Calculated properties

crystal  symmetry  functional  remark  energy relative to the composition-weighted average of HfSe and HfTe in their I41md forms [meV atom⁻¹]
Hf4Te3Se  C2  hybrid DFT (HSE06)  doubtful: it includes the strain energy of another functional's geometry  40.67